Formula & Space group & Functional & Result \\
\hline
trigonal Al1 La3 O9 Ti2 & P$\bar{3}$m1, no. 164 & DFT-PBE & volume per atom 12.0 Å^3/atom \\
cubic Rb4 S4 Se1 & P$\bar{4}$3m, no. 215 & revTPSS & harmonic mean of the directional hole effective masses 6.223 m_0 \\